crystal; symmetry; case; method; result
La₅Ag₄Sn; P4/mmm; -; r2SCAN; DOS near E_F (about ±0.2 eV) 0.942 states/eV per atom
Fe5Pt4Ni; Pmmm; -; LDA; "DOS near E_F (about ±0.2 eV) 0.720 states/eV per atom; electron spin polarization in an energy window around E_F -24.35 %; isotropic shear modulus μ (Hill approximation) 114.4 GPa; polycrystalline Young's modulus (Hill) 297.9 GPa; maximum local spin moment 2.752 μ_B; orbital magnetic moment of the most magnetic element 0.068 μ_B"
ordered W₀.₆Mo₀.₄N; Cm; biaxially strained by -1% in the (001) plane; PBEsol; "DOS near E_F (about ±0.2 eV) 0.511 states/eV per atom; energy difference ΔE with respect to the unstrained lattice 4.455 meV atom⁻¹; average in-plane stress (tensile positive) -6.889 GPa"
BaCa₂Sn; Cmcm; +1.6% (001) biaxial strain, out-of-plane dimension fixed; HSE06; "DOS near E_F (about ±0.2 eV) 0.217 states/eV per atom; energy difference ΔE with respect to the unstrained lattice 3.635 meV atom⁻¹; average in-plane stress (tensile positive) 0.860 GPa"
Zr₂ScRu₃; Immm; -; vdW-DF; DOS near E_F (about ±0.2 eV) 0.673 states/eV per atom
Nb2MnIn; P4/mmm; -1% biaxial strain in the (001) plane; r2SCAN; "DOS near E_F (about ±0.2 eV) 0.670 states/eV per atom; average electron speed at the Fermi level 4.000 10⁵ m/s; energy difference ΔE with respect to the unstrained lattice 3.864 meV atom⁻¹; average in-plane stress (tensile positive) -3.571 GPa"
Mg₂Ni; Fm3̄m; -; revTPSS; "DOS near E_F (about ±0.2 eV) 0.391 states/eV per atom; average electron speed at the Fermi level 7.623 10⁵ m/s"
HfWV₂C₄; C2/m; -; r2SCAN; "DOS near E_F (about ±0.2 eV) 0.414 states/eV per atom; isotropic shear modulus μ (Hill approximation) 197.4 GPa; polycrystalline Young's modulus (Hill) 484.0 GPa; ν_VRH 0.226; longitudinal wave speed c_L in a polycrystal 7.297 km/s; polycrystalline shear wave velocity 4.341 km/s"
Ta₂SnSe₄; Imm2; -; r2SCAN; DOS near E_F (about ±0.2 eV) 0.367 states/eV per atom
ZrNi₆Zn; P6̄m2; at the lattice parameters of TiNi₆Zn; r2SCAN; DOS near E_F (about ±0.2 eV) 1.065 states/eV per atom
Hf₃Pd₂Al₃; P6̄2m; -3% [11̄00] uniaxial strain, lateral dimensions fixed; r²SCAN+rVV10; DOS near E_F (about ±0.2 eV) 0.510 states/eV per atom
Sr₂IrRhZn₄; Amm2; shear strain of +3.38% between the [001] and [100] directions; HISS; "DOS near E_F (about ±0.2 eV) 0.414 states/eV per atom; energy difference ΔE with respect to the unstrained lattice 1.092 meV atom⁻¹; shear stress 0.470 GPa"